Calculated properties

Task: estimate the RPA result for karrooite (MgTi₂O₅) (on the r2SCAN structure).
Answer: cohesion energy 6.04 eV atom⁻¹

Task: estimate the r2SCAN result for CrB-type YSi (space group Cmcm).
Answer: cohesion energy 5.30 eV atom⁻¹

Task: estimate the r2SCAN result for rhodochrosite (MnCO3) (space group R-3c).
Answer: cohesion energy 5.60 eV atom⁻¹

Task: estimate the r2SCAN result for perovskite LaRhO₃.
Answer: cohesion energy 5.96 eV atom⁻¹

Q: What does r²SCAN+rVV10 give for Cr3B4 (space group Immm)?
A: The cohesion energy is 5.60 eV atom⁻¹.

When CsH (Fm-3m) is measured, the cohesive energy is 82 kcal/mol.
Task: estimate the AFQMC result for rock-salt CsH (on the r2SCAN+rVV10 structure).
Answer: cohesion energy 1.85 eV atom⁻¹

Task: estimate the r2SCAN result for δ-AuSn (space group P6₃/mmc).
Answer: cohesion energy 3.47 eV atom⁻¹

Task: estimate the r2SCAN result for SrSn₂Se₄ (space group Fdd2) (remark: it relaxed far from the starting structure).
Answer: cohesion energy 3.58 eV atom⁻¹